Calculated properties

r2SCAN meta-GGA predicts that B substituting for Cu in SrCu2O2 (space group I41/amd) (12.5% B) has a c of 9.647 Å, a ⟨d⟩ from the doped site to its 2 NNs of 1.390 Å and a relative change in volume per atom of 0.195 %.
r²SCAN+D3(BJ) gives B substituting for Hg in cinnabar-type HgSe (space group P3221) (8.33% B) a c of 9.738 Å, a ⟨d⟩ from the doped site to its 2 NNs of 2.076 Å and a relative change in volume per atom of -4.356 %.
r2SCAN meta-GGA predicts that an In_Ge center in Mg2Co2Ge (space group No. 127) (25% In doping) has a c of 4.206 Å.
r2SCAN meta-GGA gives an In_Pb center (site 1 of 2) in Pb3O4 (space group No. 55) (substituted fraction x = 1/12) a c of 3.443 Å, a ⟨d⟩ from the doped site to its 6 NNs of 2.209 Å and a relative change in volume per atom of -2.528 %.
HSE06 hybrid DFT predicts that Mn substituting for Ta (site 2 of 2) in SrTa4O11 (space group P6322) (1 in 8) has a c of 12.20 Å, a ⟨d⟩ from the doped site to its 6 NNs of 1.901 Å and a relative change in volume per atom of -2.038 %.
r2SCAN meta-GGA gives In4AlAsSb4 (space group Cm) a c of 18.61 Å, a ρ of 5.325 g cm⁻³, an average distance from each atom to its closest neighbor of 2.719 Å and an average nearest-neighbor distance around In (CN = 4) of 2.796 Å.
r²SCAN+rVV10 predicts that a Si_Ge center in GeSb4Se4 (space group No. 164) (substituted fraction x = 1/4) (remark: doubtful) has a c of 16.97 Å.
DFT (PBEsol) predicts that Ca substituting for K (12-fold site) in K4Ru2OCl10 (space group I4/mmm) (25% Ca) has a c of 16.91 Å and a relative change in volume per atom of -1.243 %.